First-principles data

formula & space group & case & theory & remark & result \\
\hline
HfZrO4 (hafnium zirconium oxide) & Pc & complex formed by aluminum on the hafnium site and titanium on the hafnium site, polar orthorhombic phase, Hf and Zr in alternate (001) planes, charge 0, spin 1/2, about C1 symmetry, nucleus: O with 1 Al at 1.87 Å, 1 Zr at 2.25 Å and 1 Ti at 2.71 Å, with the most spin & HSE06 & a lower, rearranged state exists & a_iso(¹⁷O) -48.2 MHz; ¹⁷O anisotropic HFCC A_aniso (A∥ = A_iso + 2A_aniso) -114 MHz; eQV_zz/h at the ¹⁷O nucleus -12.0 MHz; η_Q 0.45; site spin magnetisation (Voronoi-cell integration) 0.736 electrons; s-projected spin magnetization within the atom's PAW sphere 0.011 electrons \\
alpha-Al2O3 & R-3c & complex formed by yttrium on the aluminum site and interstitial oxygen, charge -1, spin 1/2, about C1 symmetry, nucleus: O with 3 Al at 1.84 to 2.00 Å and 1 O at 1.86 Å, with the most spin & PBEsol on HSE06 geometries & this charge is never the stable one & a_iso(¹⁷O) -45.7 MHz; ¹⁷O anisotropic HFCC A_aniso (A∥ = A_iso + 2A_aniso) -81.9 MHz; eQV_zz/h at the ¹⁷O nucleus -5.28 MHz; site spin magnetisation (Voronoi-cell integration) 0.476 electrons \\
monoclinic ZrO2 & P21/c & selenium on the oxygen site, charge +3, spin 1/2, on the O site with 3 Zr at a mean 2.09 Å, about C1 symmetry, nucleus: O with 1 Se at 1.90 Å and 3 Zr at 2.23 to 2.26 Å, 1.9 Å from the atom with the most spin & HSE06 & this charge is never the stable one & a_iso(¹⁷O) -21.7 MHz; ¹⁷O anisotropic HFCC A_aniso (A∥ = A_iso + 2A_aniso) -15.7 MHz; eQV_zz/h at the ¹⁷O nucleus -6.30 MHz; η_Q 0.20; site spin magnetisation (Voronoi-cell integration) 0.086 electrons; s-projected spin magnetization within the atom's PAW sphere 0.003 electrons \\
monoclinic HfO2 & P21/c & Nb on Hf's site next to Sr on Hf's site, charge -2, spin 1/2, about C1 symmetry, nucleus: O with 3 Hf at 2.06 to 2.31 Å and 1 Nb at 2.32 Å, 2.32 Å from the atom with the most spin & HSE06 & - & a_iso(¹⁷O) -0.54 MHz; ¹⁷O anisotropic HFCC A_aniso (A∥ = A_iso + 2A_aniso) -2.83 MHz; site spin magnetisation (Voronoi-cell integration) 0.027 electrons; p-orbital spin population in the atom's PAW sphere 0.004 electrons \\